Simulation summary

lead beryllium zinc telluride (PbBeZn₂Te₄) in P3m1, #156
functional: r²SCAN
atomic volume: 30.6 Å^3/atom